| Compound | Symmetry | System | Method | Remark | Result |
|---|---|---|---|---|---|
| monoclinic hafnium(IV) oxide | P21/c | complex formed by niobium incorporated on the hafnium sublattice and the nitrogen interstitial (Nb(Hf)–N(i)), charge -1, spin 1/2, about C1 symmetry, nucleus: Hf with 7 O at 2.05 to 2.24 Å, 4.09 Å from the atom with the most spin | PBEsol on HSE06 geometries | this charge is never the stable one | spin-up minus spin-down electron count in the atom's Voronoi cell 0.006 electrons |
| hafnon (hafnium(IV) silicate) | - | complex formed by phosphorus incorporated on the silicon sublattice and phosphorus incorporated on the silicon sublattice (PSi–PSi), charge -1, spin 1/2, about C1 symmetry, nucleus: P with 4 O at 1.68 to 1.74 Å and 1 P at 2.23 Å, part of the defect and with the most spin | DD-PBE0 on HSE06 geometries | this charge is never the stable one | spin-up minus spin-down electron count in the atom's Voronoi cell 0.455 electrons |
| 3C-carborundum | F-43m | complex formed by phosphorus incorporated on the silicon sublattice and a silicon monovacancy (PSi–VSi), 3C polytype, charge 0, spin 3/2, about Cs symmetry, nucleus: Si with 4 C at 1.84 to 1.90 Å, 1.84 Å from the atom with the most spin | HSE | - | spin-up minus spin-down electron count in the atom's Voronoi cell 0.010 electrons; site-projected net spin of s character (PAW sphere) -0.003 electrons; atomic p spin population ρp (PAW sphere) -0.007 electrons; atomic d spin population ρd (PAW sphere) 0.011 electrons |
| cubic gallium monoarsenide | - | complex formed by magnesium incorporated on the gallium sublattice and an arsenic monovacancy (MgGa–VAs), charge +1, spin 1/2, about C3v symmetry, nucleus: As with 4 Ga at 2.44 to 2.47 Å, 6.01 Å from the atom with the most spin, mean of 3 alike | r²SCAN on HSE06 geometries | this charge is never the stable one; not fully relaxed | spin-up minus spin-down electron count in the atom's Voronoi cell 0.008 electrons |
| B4 zinc monoxide | - | manganese incorporated on the zinc sublattice (MnZn), charge 0, spin 5/2, about C3v symmetry, nucleus: Mn with 4 O at 2.03 to 2.04 Å, part of the defect and with the most spin | PBEsol on HSE06 geometries | - | spin-up minus spin-down electron count in the atom's Voronoi cell 4.451 electrons |
| diamond cubic elemental silicon | Fd-3m | titanium interstitial (Ti(i)), charge 0, spin 1, about C3v symmetry, nucleus: Si with 4 Si at 2.33 to 2.44 Å and 1 Ti at 2.43 Å, 2.43 Å from the atom with the most spin | HSE | the ground state is unsure | spin-up minus spin-down electron count in the atom's Voronoi cell 0.028 electrons; site-projected net spin of s character (PAW sphere) -0.009 electrons; atomic p spin population ρp (PAW sphere) -0.009 electrons; atomic d spin population ρd (PAW sphere) 0.010 electrons |
| cubic yttrium sesquioxide | - | complex formed by hafnium incorporated on the yttrium sublattice and nitrogen incorporated on the oxygen sublattice (HfY–NO), charge -1, spin 1/2, on the Y site with 6 O at a mean 2.28 Å, about C1 symmetry, nucleus: Y with 6 O at 2.25 to 2.38 Å, 3.8 Å from the atom with the most spin | DD-PBE0 on HSE06 geometries | - | spin-up minus spin-down electron count in the atom's Voronoi cell 0.129 electrons |
| hexagonal La2O3 | P-3m1 | vanadium (V, which isn't a vacancy) on La's site, charge +1, spin 1/2, about Cs symmetry, nucleus: La with 7 O at 2.36 to 2.64 Å, 4.0 Å from the atom with the most spin, mean of 2 alike | PBEsol on HSE06 geometries | - | spin-up minus spin-down electron count in the atom's Voronoi cell 0.001 electrons |